DFT results

amorphous SiO2 with a surface F density of 4.1 nm⁻², reaction F* + RuO4 → RuO4F* (bound by one of its O in the place of that F), supercell area of 1.45 nm² by r2SCAN+rVV10 (remark: one patch of a glass that a learned potential made; the saddle may be that of another motion; the slab has a lower form) -> dTS(Ru–F) of the bond formed in the reaction 1.94 Å, dTS(O–Si) of the bond formed in the reaction 1.63 Å, dTS(F–Si) of the bond cleaved in the reaction 2.57 Å, minimum possible magnitude of the transition state's imaginary frequency 27 1/cm
Ru(0001) with 4.0 F per nm² on its terrace, etch step *RuO2F + *F → RuO2F2(g) (the Ru is an adatom, and takes F from the terrace), 1.01 nm² cell by r2SCAN+rVV10 (remark: a structure isn't fully relaxed) -> Ru-F separation at the saddle point (bond formed in the reaction) 2.71 Å, Ru-F interatomic distance at the saddle point, shorter of two bonds the reaction breaks 2.46 Å, Ru–F distance at the saddle point, longer of two bonds broken by the reaction 2.92 Å, lower-bound estimate of the imaginary harmonic frequency at the transition state 113 1/cm